Calculations on Y substituting for Sr in SrZrB4C4 in P4/m (1 in 4) with GGA-PBEsol yield a near-Fermi-level density of states (DOS, window half-width ≈ 0.4 eV) of 0.129 states/eV per atom.
Calculations on the diamond cubic silicon(110) surface in Fd-3m, cubic (H-capped slab of thickness 9.6 Å) with WC yield an ionization potential of 4.68 eV.
Calculations on rhombohedral graphite (C) in R-3m with rev-vdW-DF2 yield a unit-cell parameter a of 2.466 Å, a unit-cell edge length c of 9.892 Å, a volumetric mass density of 2.298 g cm⁻³, an avg. NN distance r_NN of 1.424 Å and a mean interlayer spacing ⟨d⟩ of 3.297 Å. As measured, C (R-3m) has a = 2.461, c = 10.064 Å (graphite β, rhombohedral, 298 K). As measured, C (graphite 2H, P63/mmc) has a density of 2.255 g/cm³.
Calculations on a Si-on-As substitution (Si_As) in ordered GaP0.75As0.25 in R-3m, rhombohedral (1 out of 4) with r²SCAN (remark: doubtful) yield a total spin magnetic moment of the cell of 0.487 μB and a maximum atom-resolved spin moment of 0.057 μB.
With MACE-MPA-0+D3(BJ) (machine-learned potential), we obtain for an atomically thin sheet of LiSbSe2 in P4/nmm, tetragonal (1-layer) a heat of formation of -0.58 eV/atom.
Calculations on the GeSi2N4(010) surface in P2_1/m, monoclinic (4.4 Å thick film) with GGA-PBEsol yield an electron affinity (EA) of 5.24 eV.
With GGA-PBE, we obtain for Fe2CoNi2 in Imm2 (remark: doubtful: the cell and its end members may not have kept one structure) a ΔE_mix vs. Immm Fe2Ni3 and Immm Fe2Co3 of 25.55 meV/atom.
With GLLB-SC, we obtain for an atomically thin sheet of 1T-hafnium diselenide (1-layer) a hole conductivity effective mass (directional harmonic mean) of 0.211 m_e.